## PdCu2H2 (P-3m1)
DFT-r2SCAN results
ΔE_f: 0.08 eV/atom

## Hg2Se4Sn (P-42m)
DFT-HSE06 results
calculated electronic band gap: 1.08 eV

## In2MgP4Sn (I-4)
r2SCAN+rVV10 results
net spin moment: 0.00 Bohr magnetons per atom

## Bi2ZnTiO6 (bismuth zinc titanate) (R3)
r2SCAN, static, by perturbation theory results
powder-averaged static SHG coefficient: 9.52 pm/V
largest static nonlinear optical coefficient d for parallel polarisations: 12.19 pm/V

## orthorhombic mercury(II) oxide
DFT-HSE06 results
calculated min. direct gap: 2.86 eV

## GeO6Sr2Zr (I4/m)
DFT-r2SCAN results
ρ: 5.82 g/cm^3
E_hull (compound itself excluded from the hull): 3 meV atom⁻¹
atomization energy per atom: 6.07 eV/atom

## AuBi2Cs5 (R-3m)
DFT-HSE06 results
calculated electronic band gap: 1.06 eV

## GeHfTe4 (Cmc2_1)
rev-vdW-DF2 results
net spin moment: 0.00 Bohr magnetons per atom

## AgNaTe (Pnma)
DFT-PBE results
average volume per atom: 25.8 A^3/atom

## CaHg2Zn3 (P6/mmm)
DFT-PBEsol results
calculated electronic band gap: 0.00 eV

## Br3Li2Na (P-3m1)
DFT-r2SCAN results
net spin moment: 0.00 Bohr magnetons per atom

## HfInN4Nb (Ima2)
DFT-r2SCAN results
remark: without LO-TO splitting
maximum zone-center phonon frequency (no LO-TO splitting): 780 cm⁻¹

## HfN2SeZr (P-3m1), temperature: 300
Boltzmann equation in PET-MAD, on a structure that the potential relaxed and DFT didn't results
mean phonon thermal conductivity κ_ph at 300 K from the Peierls-Boltzmann equation with a learned interatomic potential: 8.31 W/(m·K)
lattice contribution to the thermal conductivity at 300 K, maximum over all directions (Boltzmann transport, machine-learnt potential): 10.77 W/(m·K)
LTC in the most thermally resistive direction at 300 K from the phonon Boltzmann equation with MLIP force constants: 3.39 W/(m·K)
ratio of maximum to minimum directional lattice thermal conductivity at 300 K from the Boltzmann transport equation with a machine learning interatomic potential: 3.18
isotopically pure mean κ_L at 300 K (MLIP, BTE): 8.81 W/(m·K)
avg. phonon linewidth/frequency (300 K, BTE, ML potential): 1.0 %

## P2S2BrCl (Pmn21)
r2SCAN+D4 results
ρ: 2.36 g/cm^3

## Ge3LuO9Rb3 (Pna2_1)
DFT-r2SCAN results
ΔE_f: -2.24 eV/atom

## SbTi2 (I4/mmm)
DFT-r2SCAN results
maximum local magnetic moment: 0.58 μB
magnetization: 0.00 T
abs(P(E_F)): 0.0 %
magnetic energy difference ΔE = E_other − E_FM (lowest-energy other order): -14 meV per magnetic atom

## B2KNbO6 (Cm)
r2SCAN+rVV10 results
net spin moment: 0.00 Bohr magnetons per atom

## NbPS (Immm)
DFT-r2SCAN results
ρ: 5.28 g/cm^3
E_hull (compound itself excluded from the hull): 41 meV atom⁻¹
atomization energy per atom: 5.21 eV/atom
D(E_F): 0.47 per eV per atom
measured: density 5.29 g/cm³ (powder)

## B2BeS4 (Pna2_1)
DFT-r2SCAN results
static k value: 7.6

## BaTe3 (P-421m)
Slack's formula on r2SCAN+rVV10's elastic constants results
Slack-model lattice thermal conductivity κ_L at 300 K: 3.4 W/(m·K)

## CaH3LiPd (P6_3/mmc)
DFT-r2SCAN results
ΔE_f: -0.51 eV/atom

## LiBaInAs2 (I-4m2)
DFT-HSE06 results
calculated electronic band gap: 0.91 eV

## epsilon-Ti2N (P42/mnm)
DFT-PBEsol results
ρ_el-ph (T = 300 K, lowest-resistivity direction): 11.98 uOhm cm
maximum-to-minimum directional resistivity ratio: 2.63
ρ_ph(77 K) from Ziman's resistivity formula: 1.32 uOhm cm
phonon-limited temperature coefficient of resistivity α (300 K): 0.45 % per K
electron momentum relaxation time at 300 K (Drude model): 15.6 fs
PBEsol plasma energy: 3.92 eV

## distorted rutile molybdenum dioxide
DFT-r2SCAN results
ρ: 6.50 g/cm^3
atomization energy per atom: 5.84 eV/atom
D(E_F): 0.197 per eV per atom
measured: density 6.47 g/cm³ (given as specific gravity), cohesive energy 5.9898 eV per atom (monoclinic, 0 K)